Calculated properties

| compound | space group | case | experimental value | functional | remark | static εr |
|---|---|---|---|---|---|---|
| Sr2CdPbS4 | P2/m | - | - | r2SCAN meta-GGA | - | 27.8 |
| Ga6InP7 | R3m | external pressure of 4 GPa | - | r2SCAN meta-GGA | - | 11.2 |
| InLi2BS4 | I-4 | - | - | DFT (PBEsol) | - | 8.4 |
| CoPSe | P213 | - | - | DFT (PBEsol) | doubtful | 31.0 |
| CsRbIn2O2 | Cm | - | - | r2SCAN meta-GGA | - | 10.2 |
| rhombohedral AlLaO3 | - | under +1.5% shear between [1-100] and [11-20] | unstrained AlLaO3 (pseudocubic, R-3c): static permittivity 24 | DFT (PBEsol) | - | 26.4 |
| YLaCN2O2 | P3m1 | - | - | DFT (PBEsol) | - | 12.7 |
| Ba2ScAgO4 | P4/mmm | - | - | DFT (PBEsol) | - | 20.6 |